First-principles data

- TaNbCN [P3m1]: SCAN density of states within about 0.2 eV of the Fermi energy 0.384 states/eV per atom, avg. Fermi velocity vF 4.628 10⁵ m/s
- HfCrN2 [P-6m2]: GGA-PBEsol (remark: doubtful) density of states within about 0.2 eV of the Fermi energy 0.412 states/eV per atom
- Zr2Co2In [P4/mbm], -1.5% uniaxial strain along [100]: GGA-PBEsol (remark: doubtful: the k-mesh, or the interpolation on it, may be too coarse) density of states within about 0.2 eV of the Fermi energy 0.909 states/eV per atom
- PdNiGe2 [Pmn21], +4.5% uniaxial strain along [001], other dimensions held: GGA-PBEsol density of states within about 0.2 eV of the Fermi energy 0.317 states/eV per atom, elastic strain energy 16.95 meV/atom, uniaxial stress (tension positive) 7.697 GPa
- PbZnSTe [P4/mmm], at 0.5 GPa: r2SCAN meta-GGA density of states within about 0.2 eV of the Fermi energy 0.281 states/eV per atom, avg. Fermi velocity vF 5.752 10⁵ m/s
- ordered Ta0.5Nb0.5As0.5P0.5 [Imm2], -1% biaxial strain in the (001) plane: GGA-PBE density of states within about 0.2 eV of the Fermi energy 0.145 states/eV per atom, elastic strain energy 3.746 meV/atom, mean in-plane stress (negative in compression) -3.520 GPa
- nickel monoaluminide (NiAl) [R-3m]: r2SCAN meta-GGA density of states within about 0.2 eV of the Fermi energy 0.390 states/eV per atom, avg. Fermi velocity vF 6.488 10⁵ m/s
- FeCoNi [P3m1], +2.4% shear strain between [0001] and [1-100]: GGA-PBEsol density of states within about 0.2 eV of the Fermi energy 1.226 states/eV per atom, avg. Fermi velocity vF 2.442 10⁵ m/s, near-EF spin polarization -70.21 %, highest spin magnetic moment among all atomic sites 2.506 μB
- In2GaNAs2 [P3m1]: GGA-PBE density of states within about 0.2 eV of the Fermi energy 0.183 states/eV per atom
- zirconium silicon telluride (ZrSiTe) [P4/nmm]: GGA-PBE density of states within about 0.2 eV of the Fermi energy 0.266 states/eV per atom
- MoReS2Se2, 2D slab, +0.75% biaxial strain in its plane: GGA-PBEsol density of states within about 0.2 eV of the Fermi energy 0.493 states/eV per atom, elastic strain energy 1.104 meV/atom, mean in-plane 2D stress (positive = tensile) 0.842 N/m
- MnCoNi [P3m1], -1.5% biaxial strain in the (0001) plane: r2SCAN meta-GGA density of states within about 0.2 eV of the Fermi energy 1.165 states/eV per atom, avg. Fermi velocity vF 2.549 10⁵ m/s, near-EF spin polarization -21.50 %, highest spin magnetic moment among all atomic sites 2.313 μB
- CoRu3Ge2Si2 [Pm]: WC density of states within about 0.2 eV of the Fermi energy 0.668 states/eV per atom, near-EF spin polarization -7.54 %, highest spin magnetic moment among all atomic sites 0.539 μB
- TiMoC2 [R-3m]: LAK density of states within about 0.2 eV of the Fermi energy 0.309 states/eV per atom, avg. Fermi velocity vF 5.571 10⁵ m/s
- rhodium dioxide (RhO2), 2D slab: GGA-PBEsol density of states within about 0.2 eV of the Fermi energy 0.951 states/eV per atom
- LiPb [Fd-3m]: GGA-PBEsol density of states within about 0.2 eV of the Fermi energy 0.423 states/eV per atom, avg. Fermi velocity vF 6.332 10⁵ m/s
- lanthanum hexaboride (LaB6) [Pm-3m], on the lattice of YB6: BLYP density of states within about 0.2 eV of the Fermi energy 0.137 states/eV per atom, VRH shear modulus G 140.6 GPa, E_VRH 340.5 GPa, elastic stiffness c11 505.7 GPa, elastic stiffness c12 41.19 GPa, elastic stiffness c44 99.29 GPa; vs experimental value: unstrained LaB6 (CaB6 type, Pm-3m): Young's modulus = 479 GPa; unstrained LaB6 (Pm-3m): C11 = 453.3 GPa (single crystal, 300 K, sound velocity), C12 = 18.2 GPa (single crystal, 300 K, sound velocity), C44 = 84 GPa (single crystal, 200 K, ultrasonic)
- ordered Ta0.75Nb0.25Ru [I4/mmm], at 16 GPa: GGA-PBE density of states within about 0.2 eV of the Fermi energy 0.843 states/eV per atom
- AuGaSn2O6 [R3]: GGA-PBE (remark: doubtful) density of states within about 0.2 eV of the Fermi energy 0.111 states/eV per atom
- ZrTaSi4 [F222], on the lattice of TiTaSi4: rSCAN density of states within about 0.2 eV of the Fermi energy 0.189 states/eV per atom
- Li4CuFeO4 [P2/m]: LDA+U density of states within about 0.2 eV of the Fermi energy 0.141 states/eV per atom, near-EF spin polarization -31.44 %, highest spin magnetic moment among all atomic sites 3.476 μB
- triiron silicide (Fe3Si) [Fm-3m], at 10 GPa: GGA-PBE density of states within about 0.2 eV of the Fermi energy 0.814 states/eV per atom, avg. Fermi velocity vF 2.228 10⁵ m/s, near-EF spin polarization 5.68 %, highest spin magnetic moment among all atomic sites 2.448 μB, ħω_p (directional average) 3.815 eV, bulk resistivity × MFP, directional mean 9.732 10⁻¹⁶ Ω m²; vs experimental value: Fe3Si (DO3, Fm-3m) at ambient pressure: ordered moment = 2.2 μB (for Fe, Fe [B] site, 8 Fe neighbours)
- ZnGePAs [R3m], -1% biaxial strain in the (0001) plane: vdW-DF-cx density of states within about 0.2 eV of the Fermi energy 0.223 states/eV per atom, avg. Fermi velocity vF 4.546 10⁵ m/s
- Pd2B [I4/mcm]: GGA-PBE density of states within about 0.2 eV of the Fermi energy 0.392 states/eV per atom
- VZrS2Se2 [P-3m1]: PBE+D3(BJ) density of states within about 0.2 eV of the Fermi energy 0.422 states/eV per atom, near-EF spin polarization 63.22 %, highest spin magnetic moment among all atomic sites 1.192 μB
- LaB2 [I4/mmm], on the lattice of LaC2: GGA-PBEsol density of states within about 0.2 eV of the Fermi energy 0.436 states/eV per atom, avg. Fermi velocity vF 6.840 10⁵ m/s
- AuIn4 [C2/m], -1.6% uniaxial strain along [010]: GGA-PBEsol density of states within about 0.2 eV of the Fermi energy 0.399 states/eV per atom, elastic strain energy 0.980 meV/atom, uniaxial stress (tension positive) -0.602 GPa
- NbSSe, sheet: DFT-LDA density of states within about 0.2 eV of the Fermi energy 0.885 states/eV per atom, mean 2D Young's modulus 92.29 N/m
- ZrPtNi2Si4 [Pm]: GGA-PBE density of states within about 0.2 eV of the Fermi energy 0.382 states/eV per atom
- ordered W0.8Mo0.2N [P-6m2], +2% biaxial strain in the (0001) plane, other dimensions held: LAK density of states within about 0.2 eV of the Fermi energy 0.575 states/eV per atom, elastic strain energy 19.39 meV/atom, mean in-plane stress (negative in compression) 15.08 GPa
- NiAs-type CrTe [P63/mmc], +1% uniaxial strain along [11-20]: GGA-PBEsol density of states within about 0.2 eV of the Fermi energy 0.722 states/eV per atom, avg. Fermi velocity vF 3.756 10⁵ m/s, near-EF spin polarization 43.74 %, highest spin magnetic moment among all atomic sites 3.189 μB, elastic strain energy 0.542 meV/atom, uniaxial stress (tension positive) 0.781 GPa; vs experimental value: unstrained CrTe (NiAs type, P63/mmc): ordered moment = 2.45 μB (for Cr)
- double perovskite La2CrFeO6 [R-3], -2% uniaxial strain along [0001]: revTPSS (remark: not the ground state) density of states within about 0.2 eV of the Fermi energy 0.414 states/eV per atom, near-EF spin polarization 11.16 %, highest spin magnetic moment among all atomic sites 3.925 μB